Calculated properties

rev-vdW-DF2 predicts that monoclinic TiNb₃Hf₂C₆ (C2/m) has a density of states within about 0.4 eV of the Fermi level of 0.311 states/eV per atom. mBEEF gives Zr substituting for V (15-fold site) in V6Cr7 (R-3m) (1 in 24) a density of states within about 0.4 eV of the Fermi level of 1.034 states/eV per atom. hybrid DFT (HSE06) gives a monoclinic AgBaAsTe₃(110) slab (P2₁/m) (11.6 Å film) a calculated smallest direct gap of 1.618 eV. AM05 predicts that orthorhombic Ag₆TiZr₂Hf₃ (Cmm2) (remark: doubtful: it includes the strain energy of another functional's geometry) has an energy of mixing from HfZrAg2 and HfTiAg2 in the P4mm structure of 7.852 meV/atom. r²SCAN+SOC gives a tetragonal ZnRu₂Y₃(110) slab (P4/mmm) (4.8 Å film) a work function of 3.2 eV. mBJ predicts that trigonal InCaLiF₆ (P3) has a calculated band gap of 7.7 eV. hybrid DFT (HSE06) gives triclinic AgRb₂AsS₄ (P1̄) a calculated widest gap near the Fermi level of 2.710 eV and a calculated gap between filled and empty levels of 2.710 eV. DFT-PBEsol gives a monoclinic SnZnBa₂(010) slab (P2₁/m) (7.2 Å film) a surface energy of 0.6 J/m². HISS predicts that the (010) surface of CdGaNO (Pca21) (13.8 Å film) (remark: doubtful: it includes the strain energy of another functional's geometry) has a surface energy of 1.0 J/m². hybrid DFT (HSE06) predicts that monoclinic RbBS₃ (P2₁/c) has a calculated widest gap near the Fermi level of 3.488 eV and a calculated gap between filled and empty levels of 3.488 eV. HSEsol gives Co5Pd3 (I4/mmm) a density of states within about 0.4 eV of the Fermi level of 0.397 states/eV per atom, a spin polarisation near the Fermi level of -49.66 % and a largest spin moment on one atom of 2.233 μB. hybrid DFT (HSE06) gives a monoclinic K₃BAs₂(110) slab (C2/c) (6.3 Å film) a mean distance to the nearest neighbour of 2.513 Å, a distance between the film's outermost nuclei of 4.500 Å and a shortest distance between two atoms of 1.861 Å.